formula	system	method	remark	result
non-crystalline Ga2O3	O atom (bonded to 3 Ga; 2.99 Å from the defect) at an O vacancy holding one H (charge -1; as H on metal; the missing O was bonded to 3 Ga; nearest metals Ga at 1.5 Å, Ga at 1.7 Å, Ga at 2.0 Å, Ga at 3.1 Å and Ga at 3.3 Å)	HSE06 on r2SCAN geometries	such values missed their lab check; a learned potential made the glass; metals trap two of the electrons	¹⁷O quadrupole coupling C_Q (eQV_zz/h) 5.36 MHz
adsorbate-free Cu (111) facet	C atom (bonded to 2 H, C and Ru) of intact adsorbed RuCpEt(CO)2, coverage 1.14 per nm²	r2SCAN+rVV10	-	C-H bond distance 1.09 Å; C–C bond length 1.51 Å; C-Ru bond distance 2.20 Å; height relative to the topmost heavy atom of the surface before adsorption 3.8 Å